BiNaS2 in R-3m, (0001)-plane biaxial strain: +0.8%; PET-MAD-S 1.6 (machine-learned potential); volume 24 Å³ per atom